compound  case  functional  remark  adsorbate-induced vacuum level shift relative to the adsorbate-free surface [eV]
dried a-SiO<sub>2</sub> with strained, exposed Si atoms and 1.4 free OH groups per nm²  reacted AlMe2Cl (split into CH3AlCl (on O) and CH3 (on Si)), coverage 0.69 per nm²  r2SCAN on r2SCAN+rVV10 geometries  one small patch, and a learned potential made the glass; the surface is metastable, as it has a lower form; other products may be lower  -0.40